DFT results

compound & space group & functional & high-frequency dielectric constant ε∞ & frequency of the lowest-lying optical mode [1/cm] & highest zone-centre vibrational frequency including the LO shift [1/cm] & dielectric factor 1/ε∞ − 1/ε0 in the Fröhlich coupling \\
\hline
rhombohedral NbNa3O4 & R3m & r2SCAN & 3.02 & 53 & 816 & 0.270 \\